LAK on r2SCAN geometries gives the metal atom (of those within 4 Å) whose 1s level changes most at interstitial H (charge +1) in amorphous InGaZnO4 of low density (4.75 g/cm³) (remark: such values missed their lab check; a learned potential made the glass; some sites include a lasting rearrangement of the glass) an average absolute value of e²qQ/h (C_Q) for ⁷¹Ga at 10 such sites occupied by gallium of 20.4 MHz, a ⁷¹Ga QCC magnitude (C_Q), min. of 10 sites where the metal is Ga of 13.2 MHz, a ⁷¹Ga QCC magnitude (C_Q), max. of 10 sites where the metal is Ga of 27.4 MHz and a 1σ variability of the ⁷¹Ga QCC magnitude (C_Q) among 10 Ga sites of 4.5 MHz. HSE06 on r2SCAN geometries gives a metal with a share of the trapped electrons at an O vacancy (charge 0) in a-GaZnO (Ga:Zn = 5:1) (remark: such values missed their lab check; a learned potential made the glass) an average absolute value of e²qQ/h (C_Q) for ⁷¹Ga at 14 such sites occupied by gallium of 23.8 MHz, a ⁷¹Ga QCC magnitude (C_Q), min. of 14 sites where the metal is Ga of 12.1 MHz, a ⁷¹Ga QCC magnitude (C_Q), max. of 14 sites where the metal is Ga of 33.9 MHz, a 1σ variability of the ⁷¹Ga QCC magnitude (C_Q) among 14 Ga sites of 6.7 MHz, a size of the quadrupole coupling C_Q of ⁷¹Ga (mean over the 11 sites where it's bonded to 3 O) of 24.1 MHz and a size of the quadrupole coupling C_Q of ⁷¹Ga (mean over the 3 sites where it's bonded to 4 O) of 22.8 MHz. LAK on r2SCAN geometries predicts that a metal with a share of the trapped electrons at an O vacancy holding one H (charge -1; with two electrons trapped on metals) in amorphous multicomponent oxide with In, Ga and Zn cations in a mole ratio of 1:3:6 (remark: such values missed their lab check; a learned potential made the glass; some sites may ionize in a larger cell; some sites aren't minima in HSE06; some sites include a lasting rearrangement of the glass; most sites are probably less stable than at charge +1) has an average absolute value of e²qQ/h (C_Q) for ⁷¹Ga at 7 such sites occupied by gallium of 23.2 MHz, a ⁷¹Ga QCC magnitude (C_Q), min. of 7 sites where the metal is Ga of 18.1 MHz, a ⁷¹Ga QCC magnitude (C_Q), max. of 7 sites where the metal is Ga of 31.1 MHz and a 1σ variability of the ⁷¹Ga QCC magnitude (C_Q) among 7 Ga sites of 4.1 MHz. LAK on r2SCAN geometries gives a metal with a share of the trapped electrons at interstitial H (charge -1; with two electrons trapped on metals) in a-InGaO (In:Ga = 1:5) (remark: such values missed their lab check; a learned potential made the glass; some sites include a lasting rearrangement of the glass; most sites are probably less stable than at charge +1) an average absolute value of e²qQ/h (C_Q) for ⁷¹Ga at 5 such sites occupied by gallium of 25.1 MHz, a ⁷¹Ga QCC magnitude (C_Q), min. of 5 sites where the metal is Ga of 19.2 MHz, a ⁷¹Ga QCC magnitude (C_Q), max. of 5 sites where the metal is Ga of 34.2 MHz and a 1σ variability of the ⁷¹Ga QCC magnitude (C_Q) among 5 Ga sites of 5.7 MHz. r2SCAN predicts that the metal atom (of those within 4 Å) whose 1s level changes most at an O vacancy (charge +2) in amorphous multicomponent oxide with In, Ga and Zn cations in a mole ratio of 1:1:2 (remark: such values missed their lab check; a learned potential made the glass; some sites aren't minima in HSE06; most sites include a lasting rearrangement of the glass) has an average absolute value of e²qQ/h (C_Q) for ⁷¹Ga at 4 such sites occupied by gallium of 37.6 MHz, a ⁷¹Ga QCC magnitude (C_Q), min. of 4 sites where the metal is Ga of 24.8 MHz, a ⁷¹Ga QCC magnitude (C_Q), max. of 4 sites where the metal is Ga of 61.9 MHz and a 1σ variability of the ⁷¹Ga QCC magnitude (C_Q) among 4 Ga sites of 17.0 MHz. HSE06 on r2SCAN geometries gives the metal atom (of those within 4 Å) whose 1s level changes most at an O vacancy (charge +2) in amorphous multicomponent oxide with In, Ga and Zn cations in a mole ratio of 2:1:1 (remark: such values missed their lab check; a learned potential made the glass; some sites include a lasting rearrangement of the glass) an average absolute value of e²qQ/h (C_Q) for ⁷¹Ga at 4 such sites occupied by gallium of 27.8 MHz, a ⁷¹Ga QCC magnitude (C_Q), min. of 4 sites where the metal is Ga of 12.6 MHz, a ⁷¹Ga QCC magnitude (C_Q), max. of 4 sites where the metal is Ga of 40.7 MHz and a 1σ variability of the ⁷¹Ga QCC magnitude (C_Q) among 4 Ga sites of 14.4 MHz. r2SCAN predicts that the metal atom (of those within 4 Å) whose 1s level changes most at interstitial H (charge +1) in amorphous multicomponent oxide with In, Ga and Zn cations in a mole ratio of 1:2:1 (remark: such values missed their lab check; a learned potential made the glass; some sites include a lasting rearrangement of the glass) has a ⁷¹Ga QCC magnitude (C_Q), max. of 5 sites where the metal is Ga of 22.9 MHz and a 1σ variability of the ⁷¹Ga QCC magnitude (C_Q) among 5 Ga sites of 4.5 MHz.